Simulation summary

Calculations on Ta5Ni4P4 (tantalum nickel phosphide) (I4/m, no. 87) (r2SCAN structure) with r2SCAN + Boltzmann transport with a constant relaxation time (remark: this method missed its lab check on Hall coefficients for a constant mean free path) yield a low-field Hall coefficient R0 for H ∥ a at T = 295 K of 1.65 ×10⁻¹⁰ m³/C, a low-field ordinary Hall coeff. (295 K, B ∥ c, n-type negative) of 0.528 ×10⁻¹⁰ m³/C and an orientationally averaged weak-field ordinary Hall coefficient at 295 K of 1.27 ×10⁻¹⁰ m³/C.
With r2SCAN+SOC + Boltzmann transport with a constant relaxation time, we obtain for full-Heusler LuPd2Sn (r2SCAN structure) (remark: the same calculation in r2SCAN missed its lab check on Hall coefficients for a constant mean free path) an ordinary Hall coefficient R0 in the weak-field limit at 295 K (negative for electron-like carriers) of 3.42 ×10⁻¹⁰ m³/C.